Calculations on Pd2YSi (11-20) (P6_3/mmc, No. 194) (thickness t = 10.6 Å) with GGA-PBEsol yield a calculated band-gap energy of 0.00 eV.
Calculations on Zn2Ag3La (P6_3/mmc, No. 194) with GGA-PBEsol yield a mean density of states in a window of roughly ±0.4 eV centred on E_F of 0.468 states/eV per atom.
With HSE, we obtain for Pb_Bi in BiAgF4 (I4_1md, No. 109) (substitution level 1/4) a substitution energy E_sub of 1.55 eV.
With GGA-PBEsol, we obtain for Ir2DySi2 (100) (I4/mmm, No. 139) (thickness t = 4.0 Å) a mean density of states in a window of roughly ±0.2 eV centred on E_F of 1.751 states/eV per atom and a highest spin magnetic moment among all atomic sites of 4.592 μ_B.